{"compound": "barium difluoride", "space_group": "Fm-3m", "system": "fluorite-type structure, in tension along [100], other stresses relaxed", "method": "r2SCAN meta-GGA", "remark": "past the first instability in r2SCAN", "strain energy (at 17.5% tensile strain) [meV/atom]": 125.3, "strain energy (at 20% tensile strain) [meV/atom]": 164.5, "strain energy (at 22.5% tensile strain) [meV/atom]": 209.0, "strain energy (at 25% tensile strain) [meV/atom]": 258.9, "strain energy (at 27.5% tensile strain) [meV/atom]": 313.8, "strain energy (at 30% tensile strain) [meV/atom]": 373.7}
{"compound": "amorphous Ga-Zn oxide (Ga:Zn = 1:1)", "system": "O atom (bonded to 3 Ga and 1 Zn; to 2 Ga and 1 Zn without the defect; 2.95 Å from the defect) at interstitial H (charge -1; as a hydroxyl; nearest metals Zn at 2.2 Å, Zn at 2.4 Å, Ga at 2.5 Å, Ga at 3.0 Å and Ga at 3.0 Å)", "method": "LAK on r²SCAN geometries", "remark": "such values missed their lab check; a learned potential made the glass; metals trap two of the electrons; includes a lasting rearrangement of the glass", "quadrupole coupling C_Q of ¹⁷O [MHz]": -2.88}
{"compound": "a-ZrO2-coated a-Al2O3", "system": "Zr atom (bonded to 6 O at 2.08 to 2.22 Å and 1 H at 2.15 Å; bonded to the added H; 4.8 Å into the amorphous ZrO2 from the interface) at interstitial H (charge -1; 4.0 Å into the amorphous ZrO2 from the interface) in a stack", "method": "PBEsol ΔSCF on HSE06 geometries", "remark": "atoms' shifts narrowly missed their lab check; one small model of the interface; includes a wider rearrangement of the stack", "core-level Zr 3d binding-energy shift (relative to the same atom without the defect) [eV]": -0.21, "initial-state part of the Zr 3d shift (relative to the same atom without the defect) [eV]": -0.06, "final-state (screening) part of the Zr 3d shift (relative to the same atom without the defect) [eV]": -0.15}
{"compound": "α-cristobalite SiO2(101) slab with 4.9 single Si–OH groups per square nanometer of surface", "system": "reaction O-AlMeCl* + H2O2 → O-AlCl(OOH)* + CH4 (co-reactant's ligand exchange; following O-H* + AlMe2Cl → O-AlMeCl* + CH4; the grafted Al is bonded to one O and one OH of the surface), 1.63 nm² cell", "method": "transition-state theory on r²SCAN+rVV10", "remark": "this method missed its lab check on barriers", "log10 of the rate of crossing the barrier in s⁻¹ (from the gas at 1 Torr, per free site, 200 °C)": 0.2, "log10 of the rate of crossing the barrier in s⁻¹ (from the gas at 1 Torr, per free site, 300 °C)": 0.3, "log10 of the rate of crossing the barrier in s⁻¹ (from the gas at 1 Torr, per free site, 400 °C)": 0.3, "log10 of the rate constant of crossing the barrier in s⁻¹ (from the adsorbed state, 100 °C)": -0.4, "log10 of the rate constant of crossing the barrier in s⁻¹ (from the adsorbed state, 200 °C)": 2.2, "log10 of the rate constant of crossing the barrier in s⁻¹ (from the adsorbed state, 300 °C)": 4.0}
{"compound": "β-gallium sesquioxide", "space_group": "C2/m", "system": "substitutional Sr on the Ga site (Sr_Ga), charge 0, spin 1/2, on the Ga site with 6 O at a mean 2.00 Å, about C1 symmetry, nucleus: Ga with 4 O at 1.82 to 1.86 Å, 2.92 Å from the atom with the most spin", "method": "DD-PBE0 on HSE06 geometries", "remark": "a lower, rearranged state exists; the isotropic part lacks core polarization", "isotropic ⁶⁹Ga hyperfine coupling a [MHz]": -32.3, "axial ⁶⁹Ga hyperfine coupling b (A∥ = a + 2b) [MHz]": -0.68}
{"compound": "ordered Hf0.5Zr0.5O2", "space_group": "P-1", "system": "substitutional As on the O site (As_O), an ordered alloy, on the 2i site with 1 Hf + 2 Zr + 1 O neighbours at a mean 2.20 Å, with the pure elements as reservoirs", "method": "HSE06 hybrid DFT", "remark": "not checked against measurements", "formation energy with Fermi level at valence band top (charge +3) [eV]": -0.33}
{"compound": "diamond(100)-(2×1), with one H on each dimer atom, after adsorbing 1.0 O per nm²", "system": "reaction H2O(g) → O(surface) + H2(g), 1.01 nm² cell", "method": "RPBE//r²SCAN+rVV10", "remark": "r2SCAN+rVV10 missed its lab check on metals; a rebuilt layer, which a real surface needn't reach", "mean reaction energy (from zero up to this coverage) [eV]": 1.26}
{"compound": "α-Al2O3", "space_group": "R-3c", "system": "Mn on Al's site, charge -1, spin 5/2, about C3 symmetry", "method": "HSE06 hybrid DFT", "net spin on all the Al atoms [electrons]": 0.03, "net spin on all the Mn atoms [electrons]": 4.57, "net spin on all the O atoms [electrons]": 0.40}
{"compound": "splitting of CHC(O)CC(CH)O* into co-products CHC(O)CCO* and CH* on the (100) face of iridium", "method": "rev-vdW-DF2", "remark": "not checked against measurements", "reaction energy (each species adsorbed separately) [eV]": -0.16}
{"compound": "a-Si3N4 with F and NH (rearranged structure)", "system": "one impact of a neutral 50 eV Ar atom, incident at 30° from the normal, on a line that passes 1.59 Å from H 1.0 Å below the top and 1.66 Å from N 1.8 Å below the top, slab at 0 K", "method": "PBEsol molecular dynamics", "remark": "not checked against measurements; one trajectory, not a mean; a learned potential made the glass", "greatest depth of the Ar (below the host's highest atom, negative above it) [Å]": 3.64, "greatest recoil energy of any of the slab's atoms [eV]": 13.62}
{"compound": "Al3Ru2", "space_group": "I4/mmm", "system": "substitutional Bi on the Ru site (Bi_Ru)", "method": "r2SCAN meta-GGA", "remark": "not checked against measurements", "solution energy (against bulk Bi and bulk Ru) [eV]": 4.53}
{"compound": "H_O (one H in an O vacancy) in amorphous In2O3, modelled in 150-atom cells", "system": "mean over sites", "method": "DD-PBE0", "remark": "a learned potential made the glass; not checked against measurements; leaves out levels buried in the valence band, so may be too shallow; some of its traps are shallow in r2SCAN, and may ionise in a larger cell", "filled Kohn-Sham defect level relative to the conduction band minimum (charge -1) [eV]": -0.95}
{"compound": "a shorted capacitor of tetragonal (P4mm) BaTiO3 (001) between Al(001) electrodes", "system": "16 cation planes thick, ending in TiO2 below and BaO above, fcc Al strained to fit the film, started as one domain, polarized toward the top interface, polarity named as it started", "method": "PBEsol on r²SCAN+rVV10 geometries", "remark": "the same calculation in HSE06 missed its lab check; the film split into two opposed domains, so its polarization and field are only means; an electrode reconstructed; carriers spilled into the film in r2SCAN+rVV10, so barriers and fields reflect a pinned band edge, not the interface; rough, as the potential in the film isn't linear", "electron barrier (interface that the polarization points away from) [eV]": -0.22, "electron barrier (interface that the polarization points toward) [eV]": -0.61, "hole barrier (interface that the polarization points away from) [eV]": 1.97, "hole barrier (interface that the polarization points toward) [eV]": 2.35}
{"compound": "H3O⁺-mediated Si–C bond hydrolysis in Si(OH)3–CH3 (low-k SiCOH cluster model) in aqueous solution", "system": "4 further explicit waters, etchant at 1 mol/L, dissociative path", "method": "LC-ωPBE-D3(BJ)/SMD//B3LYP-D4", "remark": "this method missed its lab check; probably too high, as the hydronium must stay beside the bond", "Gibbs energy of the reactant complex relative to the separated reactants (25 °C) [kJ/mol]": 23.7, "Gibbs energy of the first intermediate relative to the separated reactants (with the bond broken and nothing in its place, 25 °C) [kJ/mol]": 130.6, "Gibbs energy of the second intermediate relative to the separated reactants (with the bond broken and nothing in its place, 25 °C) [kJ/mol]": 137.7, "Gibbs energy of the product complex relative to the separated reactants (25 °C) [kJ/mol]": -60.4}
{"compound": "GaP (F-43m) with S replacing 1.56% of the P atoms (3.9×10²⁰ cm⁻³)", "system": "periodic array of neutral dopants, at the undoped r2SCAN lattice, site symmetry -43m", "method": "r2SCAN meta-GGA", "remark": "not checked against measurements", "mean nearest-neighbor distance of S [Å]": 2.451, "displacement of S from the lattice site [Å]": 0.00, "mean nearest-neighbor distance of the replaced atom in the undoped host [Å]": 2.361}
{"compound": "Ge(100)-(2×1) passivated with one F per dimer atom (two per dimer)", "system": "etch step (*Ge)GeF3 + Br(g) → *Ge• + GeBrF3(g) (Br• breaking the last Ge-Ge back bond; once the site has reacted with 2 F2), 1.28 nm² cell", "method": "rev-vdW-DF2//r²SCAN+rVV10", "remark": "not checked against measurements; other bonds change too; without the halogen atom's spin-orbit coupling", "reaction energy (from the separated reactants to the separated products) [eV]": -1.23, "reaction energy (from the separated reactants to the adsorbed products, before desorption) [eV]": -1.75}
{"compound": "a-InGaO (In:Ga = 3:1)", "system": "In atom (bonded to 4 O at 2.00 to 2.17 Å), defect-free, quenched sample 5", "method": "LAK on r²SCAN geometries", "remark": "such values missed their lab check, which had only other elements; a learned potential made the glass", "quadrupole coupling C_Q of ¹¹⁵In [MHz]": -307}
{"compound": "a shorted capacitor of polar (Pca21) Hf0.5Zr0.5O2 (111) between Ru(0001) electrodes", "system": "6 cation planes thick, ordered alloy, hcp Ru strained to fit the film, abrupt single-domain model, polarization counted from cubic fluorite, polarized from bottom to top, with one added O atom just under cation plane 3 from the bottom (by its place in the cubic fluorite), one per 45 Å², neutral cell", "method": "PBEsol with a finer k-mesh on r²SCAN+rVV10 geometries", "remark": "not checked against measurements; the defect may be spread over several sites; includes a change in the film far from the defect; includes a slide or shear of the stack; includes the electrode's rearranging", "formation energy of the added O (relative to O2 at 0 K, uncorrected) [eV]": -1.78}
{"compound": "a-GaZnO (Ga:Zn = 1:2)", "system": "O atom (bonded to 1 Ga and 3 Zn; to 1 Ga and 2 Zn without the defect; 3.74 Å from the defect) at interstitial H (charge +1; as a hydroxyl; nearest metals Ga at 2.4 Å, Zn at 2.5 Å, Zn at 2.6 Å, Zn at 2.8 Å and Ga at 2.9 Å)", "method": "r2SCAN meta-GGA", "remark": "not checked against measurements; a learned potential made the glass; includes a lasting rearrangement of the glass; without the cell's charged background, about 0.2 eV higher per unit of positive charge; with the core hole its sign may differ", "initial-state O 1s binding-energy shift (relative to its element's mean in the defect-free film) [eV]": 0.44, "initial-state O 1s binding-energy shift (relative to the same atom without the defect) [eV]": 0.52}
{"compound": "a-GaZnO (Ga:Zn = 2:1)", "system": "O atom (bonded to 1 Ga and 2 Zn; 3.37 Å from the defect) at interstitial H (charge +1; as a hydroxyl; nearest metals Ga at 2.3 Å, Ga at 2.4 Å, Ga at 2.6 Å, Zn at 2.6 Å and Zn at 3.0 Å)", "method": "r2SCAN meta-GGA", "remark": "such values missed their lab check; a learned potential made the glass", "quadrupole coupling C_Q of ¹⁷O [MHz]": 4.43, "field-gradient asymmetry η": 0.63}
{"compound": "the sublimation 1/3 Ni3(hfac)6(s) → NiC10F12H2O4(g)", "system": "molecular crystal, space group P21/c, 4 formula units per primitive cell, an ordered model of a disordered crystal", "method": "rev-vdW-DF2", "remark": "this method missed its lab check on differences between like compounds; this functional's sublimation energies depend on the pseudopotentials", "static sublimation energy (no vibrations) [kJ/mol]": 59.4, "sublimation enthalpy at 298 K (estimated as the static energy minus 2RT) [kJ/mol]": 54.4}
{"compound": "MoP", "space_group": "P-6m2", "system": "free-standing 0.65 nm thick (11-20) film, 4 atomic layers, with 5.6 Cl atoms/nm² adsorbed in an ordered layer on the top face, 300 K, current along [0001]", "method": "PBEsol + non-self-consistent spin-orbit coupling on rescaled r²SCAN geometries", "remark": "not checked against measurements; functionals differ widely on its moments; the adsorbed atoms are so close that they probably repel and overlap", "ballistic conductance per width (Fermi level shifted by -0.2 eV) [G₀/nm]": 4.10, "ballistic conductance per width (Fermi level shifted by -0.1 eV) [G₀/nm]": 4.42, "ballistic conductance per width (Fermi level shifted by +0.1 eV) [G₀/nm]": 4.42, "ballistic conductance per width (Fermi level shifted by +0.2 eV) [G₀/nm]": 5.15}
{"compound": "rock-salt magnesium monoxide", "system": "Ga–Sc defect pair (Ga_Mg–Sc_Mg), charge +1, spin 1/2, about C2v symmetry, nucleus: Mg with 6 O at 2.07 to 2.11 Å, 4.24 Å from the atom with the most spin, mean of 2 alike", "method": "HSE06 hybrid DFT", "remark": "this charge is never the stable one; the isotropic part lacks core polarization", "isotropic ²⁵Mg hyperfine coupling a [MHz]": -6.15, "axial ²⁵Mg hyperfine coupling b (A∥ = a + 2b) [MHz]": -0.33}
{"compound": "SiMe3Cl adsorbed on bare tetragonal SrTiO3(001), TiO2-ended", "system": "coverage 0.83 per nm², intact", "method": "r²SCAN+rVV10", "remark": "the real surface's reconstruction is left out; at best metastable, as a reacted form is lower in r2SCAN+rVV10", "net Bader charge on the adsorbate [e]": 0.03, "vacuum level shift on adsorption [eV]": -0.64}